{"compound": "Sr2GdWO6", "space_group": "C2/m, monoclinic", "method": "r²SCAN+U", "average electron effective mass [mₑ]": 0.92}
{"compound": "SrCdSn2Cl8", "space_group": "P-1", "method": "r²SCAN+rVV10", "Sn–Cl nearest-neighbor distance [Å]": 2.63, "Cd–Cl nearest-neighbor distance [Å]": 2.64, "Sr–Cl nearest-neighbor distance [Å]": 2.86}
{"compound": "CuCo2F9", "space_group": "C2, monoclinic", "method": "r²SCAN+U", "spacing between the uppermost valence band and the next one of like spin [eV]": 0.00}
{"compound": "CsRhMo2O8", "space_group": "C2/m", "method": "r2SCAN", "Eg (r2SCAN, no SOC) [eV]": 1.67}
{"compound": "CsRh2As2", "space_group": "I4/mmm", "method": "r2SCAN", "average volume per atom [Å3/atom]": 24.0}
{"compound": "L21 Co2HfAl", "method": "r2SCAN", "wavelength at the reflectance minimum [nm]": 550, "R at the reflectance dip [%]": 43}
{"compound": "CoNi2Rh", "space_group": "Ama2", "method": "r²SCAN+SOC", "magnetic anisotropy constant K [MJ/m³]": 0.086, "magnetic anisotropy energy (MAE) [meV per magnetic atom]": 0.0082, "magnetocrystalline anisotropy field μ₀H_A [T]": 0.19, "magnetic hardness parameter √(K/(μ₀M_s²))": 0.28, "upper bound on (BH)_max [kJ/m³]": 144, "total spin magnetisation (μ₀M_spin) [T]": 1.16}
{"compound": "Nd3CuGeS7", "space_group": "P63, hexagonal", "method": "r2SCAN", "in-plane (ab) hole effective mass [mₑ]": 1.1, "effective hole mass along the crystallographic c axis [mₑ]": 5.2}
{"compound": "La2NiSnO6", "space_group": "R-3, rhombohedral", "method": "r²SCAN+U", "heat of formation [eV per atom]": -2.77}
{"compound": "Co2OF3", "space_group": "Imma, orthorhombic", "method": "r²SCAN+U shifted to the HSE06 gap", "theoretical absorption threshold measured from the band-gap energy [eV]": 0.13, "direct optical absorption onset E_onset at 10 μm⁻¹ [eV]": 2.50, "α_dir(589 nm) [per μm]": 0.00, "theoretical maximum power conversion efficiency of a 0.5 μm thick solar cell from direct absorption [%]": 12.0}
{"compound": "Tl6Ge2O7", "space_group": "P-3, trigonal", "method": "r2SCAN", "electron effective mass mn* (density of states) [mₑ]": 0.44, "effective conduction band density of states (300 K) [per cm³]": 7.4e+18, "energy difference between the first and second conduction bands [eV]": 0.25, "mh* [mₑ]": 1.3, "valence band DOS mass [mₑ]": 2.1, "effective density of states in the valence band at room temperature [per cm³]": 7.8e+19}
{"compound": "CsLaSiO4", "space_group": "P21/m", "method": "r2SCAN", "hull distance [meV per atom]": 26, "cohesive energy Ec [eV per atom]": 6.06, "volumetric mass density [g/cm³]": 4.62}
{"compound": "C26H16F8P2", "space_group": "P-1", "method": "r²SCAN+rVV10", "theoretical band gap [eV]": 3.23}
{"compound": "MgCuGa", "space_group": "Pnma, orthorhombic", "method": "r2SCAN", "ε′(633 nm)": -13, "optical dielectric constant (imaginary part, 633 nm)": 25}
{"compound": "CsSbS2", "space_group": "P21/c", "method": "r²SCAN+rVV10", "first-order pressure coefficient of the electronic gap [meV/GPa]": -26.8, "theoretical volumetric deformation potential of the energy gap [eV]": 0.50, "theoretical direct-gap volume deformation potential aV [eV]": 0.23, "hydrostatic bulk modulus [GPa]": 18.5}
{"compound": "Zr3Zn2Ga", "space_group": "Cmmm, orthorhombic", "method": "r2SCAN", "n(Ga 4p) per atom summed over filled states": 2.6, "EF-referenced center of mass of the occupied Ga 4p partial DOS [eV]": -2.47}